- S substituting for Si in the film (site 1, 2 Ti and 4 Si neighbors) of the amorphous Ti0.50Si0.50/Si contact (wide sample 4): r2SCAN (our DFT code, on VASP's structure, force limit: 0.015, k points: 3) segregation energy E_seg from the bulk -3.17 eV, ΔΦ_Bn 0.083 eV
- O2 on pristine Ru(0001): the mean of r2SCAN and BEEF-vdW O2 dissociation barrier height 0.00 eV, ΔE for dissociative adsorption of O2 -5.49 eV, electron work function prior to the arrival of O2 5.12 eV